We ran r²SCAN on trigonal GaRhF6 (P-31m) and found that its volume per atom is 14.1 Å3/atom.
We ran r2SCAN+U on MnAlO2(BO3) (P-1) and found that its volume per atom is 8.4 Å3/atom.